Calculated properties

Crystal; System; Theory; Remark; Conduction band minimum below the vacuum level [eV]
MgSn3O4; sheet; r²SCAN; doubtful; 2.6
BP (boron phosphide); 2D slab; GGA-PBE; -; 4.2
VReSe₄; 2D slab, fixed VReS₄ cell; GGA-PBE; -; 4.0
SrSnF₂I₂; 2D slab; r²SCAN; doubtful; 3.9
ZrSnS₄; 2D slab; GGA-PBEsol; -; 6.3
Zn₃CdBr₈; 2D slab; GGA-PBEsol; -; 3.5
WMoO₆; 2D slab; HSE; doubtful; 7.3
CdPbO2; sheet; GGA-PBEsol; doubtful; 2.5
InI (indium(I) iodide); 2D slab, in-plane ε_xx = ε_yy = +1.6%; GGA-PBE; -; 2.7
W₃S₅Se; 2D slab, +0.75% uniaxial strain along the shortest lattice vector; HSE06@PBE; doubtful; 3.4
HfSnS₄; 2D slab; rVV10; -; 6.4
Mg2Cd2I5Cl3; sheet; LAK; -; 3.5
Sb₂Te₃ (antimony(III) telluride); 2D slab, in-plane uniaxial ε = +4%, ⊥ shortest lattice translation; GGA-PBE; -; 3.9
ZrTiSnSe₆; 2D slab, in-plane ε_xx = ε_yy = -1.2%; r²SCAN; -; 5.4
GeSb2SeTe3; sheet, +1.5% biaxial strain in its plane; HSE06@PBE; doubtful; 4.8
SnGeO₂; 2D slab, -1.2% uniaxial strain along the shortest lattice vector; r²SCAN; -; 2.4